Computed values

With PET-MAD-S 1.6 (machine-learned potential), we obtain for a neutral native S interstitial in Y8GeSe3S3 (R-3m, no. 166) (relative to the pure elements, supercell of 30 atoms) a formation energy of -4.36 eV.